ReWP (Pnma, #62) by r²SCAN => formation enthalpy -0.1 eV atom⁻¹
NiGe3P4 (I-42m, #121) by r2SCAN+rVV10 => formation enthalpy -0.2 eV atom⁻¹
LaLiGeSe4 (P2_1/m, #11) by PBEsol => formation enthalpy -1.1 eV atom⁻¹
Ga2NaRbAs2 (P-6m2, #187) by r²SCAN => formation enthalpy -0.5 eV atom⁻¹
NbSe2I2 (C2/m, #12) by optB86b-vdW => formation enthalpy -0.6 eV atom⁻¹
TeSO5 (Cc, #9) by r2SCAN+rVV10 => formation enthalpy -1.2 eV atom⁻¹
SrPo2Te2 (P4/nmm, #129), without spin polarization by r²SCAN => formation enthalpy -0.8 eV atom⁻¹
ThLaC2 (R-3m, #166) by r²SCAN => formation enthalpy -0.1 eV atom⁻¹
Ti3Mo3Sn2B (P-62m) by r²SCAN => formation enthalpy -0.4 eV atom⁻¹
AlTa4P (P4/mcc, #124) by r²SCAN => formation enthalpy -0.5 eV atom⁻¹
Al3Tl4Ge3O12Br (P-43n, #218) by r²SCAN => formation enthalpy -2.0 eV atom⁻¹
CaZrPt (F-43m) by r²SCAN => formation enthalpy -0.5 eV atom⁻¹